Computed values

At the r²SCAN level, a Ga atom (with a share of the trapped electrons; neighbours O at 1.90, 1.96 and 1.97 Å; nearest metal Zn at 2.38 Å; 2.71 Å from the defect) at an O vacancy holding one H (charge -1; as H on metal; the missing O was bonded to 1 Ga and 2 Zn; nearest metals Zn at 1.3 Å, Zn at 2.0 Å, Ga at 2.7 Å, Ga at 3.2 Å and Ga at 3.4 Å) in non-crystalline Ga-Zn oxide of metal composition Ga:Zn = 1:2 (remark: not checked against measurements; a learned potential made the glass; metals trap two of the electrons, and in HSE06 such forms are almost never as stable as charge +1; without the cell's charged background, about 0.2 eV higher per unit of positive charge; with the core hole its sign may differ) shows a ΔEB(Ga 1s, initial state) with respect to the pristine-film Ga average of -0.08 eV and a change in the atom's initial-state Ga 1s binding energy on introducing the defect of -0.21 eV.
According to r²SCAN+rVV10//rev-vdW-DF2, the reaction Ru(acac)3* → Ru(acac)2* + acac* on Ru(0001) precovered with 5.7 CO per nm² (1.59 nm² cell, acac: acetylacetonate) (remark: the same calculation in rev-vdW-DF2 missed its lab check on clean surfaces' barriers; the path may rise further; only an estimate, as no saddle converged) has an activation energy from the adsorbed reactant of 1.00 eV.